Calculated properties

[GGA-PBEsol] LaScPd10Ge4 (C2/m): enthalpy of formation = -0.6 eV per atom